Calculations on a neutral Ge_Si center (next to 4 Ge, 1 Mo, 1 Si and 4 W) in W2MoGe2Si4 (No. 42) (calculated in a cell of 27 atoms) with optB86b-vdW yield a density of states within about 0.4 eV of the Fermi energy of 0.165 states/eV per atom. Calculations on a (11-20)-oriented indium bismuthide surface (No. 194) (6.5 Å thick) with DFT (PBE) yield a density of states within about 0.4 eV of the Fermi energy of 0.607 states/eV per atom. With DFT (PBE), we obtain for a neutral v_As center in cobalt arsenide (No. 62) (calculated in a cell of 32 atoms) a density of states within about 0.4 eV of the Fermi energy of 0.581 states/eV per atom. Calculations on Re2Ru3Pd3 (P-1) with DFT (r2SCAN) yield a density of states within about 0.4 eV of the Fermi energy of 1.024 states/eV per atom.